Rb3K2CuAsP [R-3m], R-3m ordered phase, 100% dissimilar pairs by GGA-PBEsol -> bulk elastic modulus 19 GPa
Ga4CO4 [Cmc21] by r²SCAN -> electron band mass 0.28 m_e
AuCN [R3m] by rev-vdW-DF2 (remark: doubtful: two programs disagree under rev-vdW-DF2) -> atomic volume 19.0 Å³/atom
C12H16Cl4N2O6Pt [P-1], pressurized to 2 GPa by PET-MAD-S 1.6+D3(BJ) (machine-learned potential) (remark: without LO-TO splitting) -> top zone-centre optical mode 3678 cm^-1
rutile SnO2, +0.8% axial strain in the [110] direction by r²SCAN -> energy difference ΔE with respect to the unstrained lattice 0.856 meV atom⁻¹, longitudinal stress in uniaxial tension (+) or compression (−) 2.820 GPa
6H-ZnS [P63mc] by PBEsol0 -> computed direct gap Eg,dir 3.857 eV; vs experimental value: band gap = 3.84 eV (6H)
TlAuSe [P4/nmm] by optB88-vdW (remark: doubtful: it relaxed to a cell whose proportions differ from the given one's by over 8%) -> lowest ω_opt(Γ) (< 0 if imaginary) -32.48 cm^-1
NiPbCl6 [R-3] by GGA-PBEsol -> lowest ω_opt(Γ) (< 0 if imaginary) 60.60 cm^-1